DFT results

With SevenNet-l3i5 (machine-learned potential), we obtain for tetragonal Fe4Co(001) in I4/mmm (slab thickness = 21.4 Å) a surface energy of 2.63 J/m².
Calculations on the (010) facet of orthorhombic tantalum(V) oxide (Ta2O5) in Pmmn (slab thickness = 19.5 Å) with GGA-PBEsol yield a surface energy of 0.75 J/m².
Calculations on the (001) surface of AuNiSn in I4/mmm (6.3 Å film) with GGA-PBEsol yield a surface energy of 0.76 J/m².
Calculations on the (11-20) surface of B2NP in P3m1 (8.6 Å film) with GGA-PBE (remark: doubtful: it includes the strain energy of another functional's geometry) yield a surface energy of -0.20 J/m².
With DFT-LDA, we obtain for hcp metallic rhodium(0001) in P6_3/mmc (slab thickness = 6.5 Å) (remark: doubtful: it includes the strain energy of another functional's geometry) a surface energy of 2.64 J/m².
With MEAM (force field), we obtain for fcc metallic lithium(001) (slab thickness = 4.3 Å) a surface energy of 0.40 J/m².
Calculations on monoclinic CoNiAl5(010) in Cm (slab thickness = 7.0 Å) with r²SCAN (remark: doubtful: it includes the strain energy of another functional's geometry) yield a surface energy of 1.42 J/m².
With GGA-PBE, we obtain for monoclinic RbAuBr3(010) in C2/m (slab thickness = 7.5 Å) a surface energy of 0.09 J/m².
Calculations on orthorhombic HfZrC(100) in Pmn2_1 (slab thickness = 10.0 Å) with GGA-PBEsol (remark: doubtful: it includes the strain energy of another functional's geometry) yield a surface energy of 2.68 J/m².
With revPBE+D3(BJ), we obtain for rhombohedral CdZnNBr(11-20) in R3m (slab thickness = 3.5 Å) a surface energy of 0.94 J/m².
With PET-OMat-S (machine-learned potential), we obtain for trigonal NiCo2SiGe(11-20) in P3m1 (slab thickness = 3.8 Å) a surface energy of 1.58 J/m².
With GGA-PBEsol, we obtain for orthorhombic WVO4(100) in Cmmm (slab thickness = 6.6 Å) (remark: not the ground state) a surface energy of 0.90 J/m².